{"compound": "Mo(110) (clean surface)", "system": "reaction C2H5S* → C2H4 + SH* at a full inhibitor layer of ethanethiol (bound by EtSH → C2H5S* + ½ H2; 5.9 per nm²), simulation cell cross-section 1.54 nm²", "method": "r²SCAN+rVV10", "remark": "this method missed its lab check on layers' densities and losses", "activation energy Ea [eV]": 1.38, "reaction energy to the adsorbed products [eV]": 1.18, "reaction energy with products at infinite separation [eV]": 1.45, "gaseous product desorption energy [eV]": 0.27}
{"compound": "clean Si(001)-2×1 at an in-plane strain of −1.5%", "system": "reaction C (second layer) + Si (top layer) → C (top layer) + Si (second layer) (direct exchange between the top two layers; the two bonded atoms swap places directly, with no adatom or vacancy to help), periodic surface cell, 2.29 nm²", "method": "r²SCAN+rVV10", "remark": "not checked against measurements; a bare dimer is flat rather than buckled in some state", "barrier height [eV]": 2.19, "reverse barrier [eV]": 2.50}
{"compound": "amorphous MoO3 with 4.1 OH per nm² (a model of molybdenum's native oxide)", "system": "reaction O-H* + Ru(acac)3 → O-Ru(acac)2* + Hacac (Ru(acac)3 = tris(acetylacetonato)ruthenium), 1.46 nm² cell", "method": "optB88-vdW//r²SCAN+rVV10", "remark": "r2SCAN+rVV10 missed its lab check on barriers; an electron probably moves on adsorption; from a constrained structure, not a true saddle; one patch of a glass that a learned potential made; the adsorbed molecule is an ion", "Ea from the adsorbed state [eV]": 0.93}
{"compound": "Re(0001) with 1.0 F per nm² on its terrace", "system": "etch step *ReF4 + *F → ReF5(g) (the Re is an adatom, and takes F from the terrace), 1.05 nm² cell", "method": "RPBE//r²SCAN+rVV10", "remark": "not checked against measurements; a higher saddle may lie on the way", "activation energy barrier [eV]": 0.77, "reverse barrier from the adsorbed products [eV]": 0.09}